We ran DFT-r2SCAN on the (110) surface of Gd2Ti2O7 (Fd-3m) and found that its VBM depth below vacuum is 5.92 eV.
When a Ga2SiS(110) slab (I-42d) is calculated with r²SCAN+rVV10, the VBM depth below vacuum is 5.34 eV.
When the (100) face of bowieite (rhodium(III) sulfide) is calculated with DFT-r2SCAN, the VBM depth below vacuum is 5.25 eV.
We ran r²SCAN+rVV10 on a MnAlCl6(001) slab (C2) and found that its VBM depth below vacuum is 7.00 eV.
We ran r²SCAN+rVV10 on a Sr5Au2O8(101) slab (I4/mmm) and found that its VBM depth below vacuum is 4.78 eV.
We ran DFT-r2SCAN on a thallium tungstate(0001) slab (P-3m1) and found that its VBM depth below vacuum is 5.77 eV.
When an orthorhombic neodymium manganite(100) slab is calculated with DFT-r2SCAN (remark: 4f levels left out), the VBM depth below vacuum is 4.68 eV.
We ran DFT-r2SCAN on a strontium metatantalate(201) slab (Pnma) and found that its VBM depth below vacuum is 6.00 eV.
When a Li2Ga3SbO8(100) slab (P4_332) is calculated with DFT-r2SCAN, the VBM depth below vacuum is 6.53 eV.
When a Zn5Te4Se(11-20) slab (P3m1) is calculated with r²SCAN+rVV10, the VBM depth below vacuum is 5.53 eV.
We ran DFT-r2SCAN on a Li2AgF4(001) slab (C2/c) and found that its VBM depth below vacuum is 7.36 eV.
When a lanthanum vanadate(001) slab (I4_1/a) is calculated with DFT-r2SCAN, the VBM depth below vacuum is 7.06 eV.
We ran DFT-r2SCAN on a GaGeO3(11-1) slab (C2/c) and found that its VBM depth below vacuum is 5.67 eV.
We ran r²SCAN+U on a Rb2MgV2O7(001) slab (P-42_1m) and found that its VBM depth below vacuum is 4.50 eV.
We ran DFT-r2SCAN on a BaAl2O(BO3)2(0001) slab (R32) and found that its VBM depth below vacuum is 3.96 eV.
When a Na2GeTeO6(0001) slab (P-31c) is calculated with DFT-r2SCAN, the VBM depth below vacuum is 5.19 eV.